formula; system; theory; remark; result
MoO2Cl2 on the fluorinated MgO(111) surface (bridging F, 13.1 per nm²); non-dissociative adsorption, θ = 1.09 nm⁻²; HSE06-D3//r2SCAN+rVV10; not checked against measurements; energy of adsorption, negative when adsorption is favorable -0.62 eV
AlH2(dmap) adsorbed on Al/Cu-terminated η2-CuAl(001) (axes b < c < a); dmap: 1-dimethylamino-2-propoxide; rev-vdW-DF2; this method missed its lab check; "Ead (negative = bound) -2.67 eV; ΔEf (vs. Al(s), CH4(g), H2O(g), NH3(g), H2(g)) 1.06 eV"
ZrCl4 on F-terminated TiN(111), with a full F layer occupying the next N layer's sites; non-dissociative adsorption, θ = 1.08 nm⁻²; rev-vdW-DF2; "not checked against measurements; an idealized termination; at best metastable, as a reacted form is lower in r2SCAN+rVV10"; energy of adsorption, negative when adsorption is favorable -0.35 eV
O3/Ir(211) precovered with hfac at a density of 1.6 nm⁻²; 1.82 nm² cell, hfac: hexafluoroacetylacetonate; rev-vdW-DF2; "this method missed its lab check on clean surfaces; an adsorbed state may be short-lived; only a state on top of the layer, and a chemisorbed one may have been missed; it may split as it lands"; Ead (negative = bound) -0.22 eV
CH3 adsorbed on Al/Rh-terminated RhAl(110) precovered with 15.8 Al per nm²; 1.01 nm² cell; optB88-vdW//rev-vdW-DF2; "the same calculation in rev-vdW-DF2 missed its lab check on clean surfaces; the surface itself rearranges"; "Ead (negative = bound) -2.45 eV; adsorption energy difference from the bare surface (positive if weaker) -0.62 eV"
AlH(CH3)2 adsorbed on Al-terminated RuAl(100) precovered with 11.2 CO per nm²; 1.07 nm² cell; r2SCAN+rVV10//rev-vdW-DF2; "the same calculation in rev-vdW-DF2 missed its lab check on clean surfaces; an adsorbed state may be short-lived"; Ead (negative = bound) -0.33 eV
WF6 adsorbed on Si-terminated tetragonal WSi2(112) precovered with 14.5 F per nm²; 1.24 nm² cell; RPBE//rev-vdW-DF2; "the same calculation in rev-vdW-DF2 missed its lab check on clean surfaces; the surface itself rearranges; the layer rearranges into a lower form than its reference; may include a further rebuilding of the surface"; Ead (negative = bound) 0.16 eV
acetylacetone (enol) adsorbed on α-quartz SiO2(0001) with 9.7 F per nm²; non-dissociative adsorption, θ = 0.70 nm⁻²; ωB97M-V//r2SCAN+rVV10; not checked against measurements; energy of adsorption, negative when adsorption is favorable -0.44 eV
Cu(hfac)(vtms) adsorbed on Al-terminated θ-CuAl2(001) precovered with 1.6 CH3CH(CH2)CH3 per nm²; 1.83 nm² cell, hfac: hexafluoroacetylacetonate, vtms: vinyltrimethylsilane, SiC5H12; RPBE//rev-vdW-DF2; "the same calculation in rev-vdW-DF2 missed its lab check on clean surfaces; the layer has a lower arrangement that the search missed"; Ead (negative = bound) -1.03 eV
CoCp(CO)2 adsorbed on fluorinated bixbyite In2O3(111), with 3.4 bridging F per nm²; coverage 0.56 per nm², intact; HSE06-D3//r2SCAN+rVV10; not checked against measurements; energy of adsorption, negative when adsorption is favorable -1.08 eV
SiHCl3 adsorbate on a C54-type TiSi2(111) slab with Si termination and 4.4 preadsorbed CH3CH(CH3)O per nm²; periodic surface cell of 1.36 square nanometres; r2SCAN+rVV10//rev-vdW-DF2; "the same calculation in rev-vdW-DF2 missed its lab check on clean surfaces; the surface itself rearranges; the layer rearranges into a lower form than its reference; the search may have missed a lower arrangement of the layer"; Ead (negative = bound) -0.30 eV
WCl5 over fluorinated β-Ga2O3(010) bearing F at 2.9 nm⁻² in terminal and 8.7 nm⁻² in bridging sites; non-dissociative adsorption, θ = 0.73 nm⁻²; RPBE-D3//r2SCAN+rVV10; "not checked against measurements; the surface is metastable, as it has a lower form; at best metastable, as a reacted form is lower in r2SCAN+rVV10; a bond of the surface opens"; energy of adsorption, negative when adsorption is favorable -1.55 eV
ZrCp2Cl2 adsorbed on Si-terminated ZrSi2(021) (axes c < a < b); -; RPBE//rev-vdW-DF2; the same calculation in rev-vdW-DF2 missed its lab check; "Ead (negative = bound) 0.76 eV; formation energy relative to Zr(s), CH4(g), HCl(g) and H2(g) 9.03 eV"
Si2Cl6 on the GaN(0001) surface with 3/4 ML OH and 1/4 ML H2O on the top Ga atoms; non-dissociative adsorption, θ = 0.95 nm⁻²; HSE06-D3//r2SCAN+rVV10; "not checked against measurements; partly dissociated, with a bond stretched by over 18%; the slab has an unscreened polarization field; the surface is metastable, as it has a lower form; at best metastable, as a reacted form is lower in r2SCAN+rVV10; a bond of the surface opens"; energy of adsorption, negative when adsorption is favorable -1.15 eV
CH3CH2OH adsorbed on Mo(110) precovered with 3.6 PF3 per nm²; 1.12 nm² cell; optB88-vdW//rev-vdW-DF2; the same calculation in rev-vdW-DF2 missed its lab check on clean surfaces; "Ead (negative = bound) -1.40 eV; adsorption energy difference from the bare surface (positive if weaker) -0.44 eV"
H2 adsorbate on the NiSi(111) slab with mixed Ni–Si termination and a pre-existing Cl adlayer of 6.9 atoms/nm²; periodic surface cell of 1.16 square nanometres; optB88-vdW//rev-vdW-DF2; the same calculation in rev-vdW-DF2 missed its lab check on clean surfaces; "Ead (negative = bound) -0.10 eV; adsorption energy difference from the bare surface (positive if weaker) -0.02 eV"
H2 adsorbate on the CoSi(100) slab with mixed Co–Si termination and a pre-existing Cl adlayer of 8.5 atoms/nm²; periodic surface cell of 1.17 square nanometres; RPBE//rev-vdW-DF2; "the same calculation in rev-vdW-DF2 missed its lab check on clean surfaces; the surface itself rearranges"; "Ead (negative = bound) 0.23 eV; adsorption energy difference from the bare surface (positive if weaker) 0.66 eV"
TiI4/Al-terminated Al3Ti(110) with an I precoverage of 6.4 nm⁻²; periodic surface cell of 1.4 square nanometres; r2SCAN+rVV10//rev-vdW-DF2; "the same calculation in rev-vdW-DF2 missed its lab check on clean surfaces; the layer has a lower arrangement that the search missed"; Ead (negative = bound) -0.65 eV
CF2 adsorbed on H-terminated Ge(111), with one H on each top Ge atom; non-dissociative adsorption, θ = 0.80 nm⁻²; r2SCAN+rVV10; "not checked against measurements; at best metastable, as a reacted form is lower in r2SCAN+rVV10"; energy of adsorption, negative when adsorption is favorable -0.28 eV
SiFI3/Mo5Si3(110) (Si-terminated); -; optB88-vdW//rev-vdW-DF2; the same calculation in rev-vdW-DF2 missed its lab check; "Ead (negative = bound) -0.87 eV; formation energy (gas-phase reference states: HF, SiH4, HI, H2) -4.14 eV"
CH4 on unpassivated GaP(110); non-dissociative adsorption, θ = 0.80 nm⁻²; r2SCAN+rVV10; this method missed its lab check; energy of adsorption, negative when adsorption is favorable -0.20 eV
CH3OH on Ru(0001) precovered with C6H10 (2,3-dimethylbutadiene) at 1.3 per nm²; 1.59 nm² cell, dmbd: 2,3-dimethylbutadiene; RPBE//rev-vdW-DF2; the same calculation in rev-vdW-DF2 missed its lab check on clean surfaces; Ead (negative = bound) 0.02 eV
MoO2Br2 adsorbed on Si-terminated Mo3Si(110) precovered with 7.4 Br per nm²; 1.35 nm² cell; RPBE//rev-vdW-DF2; the same calculation in rev-vdW-DF2 missed its lab check on clean surfaces; Ead (negative = bound) 0.20 eV
Al(CH3)3 adsorbate on the CoAl(110) slab with mixed Al–Co termination and a pre-existing Cl adlayer of 6.6 atoms/nm²; periodic surface cell of 0.91 square nanometres; r2SCAN+rVV10//rev-vdW-DF2; "the same calculation in rev-vdW-DF2 missed its lab check on clean surfaces; the slab's lower magnetic state isn't used"; Ead (negative = bound) -0.52 eV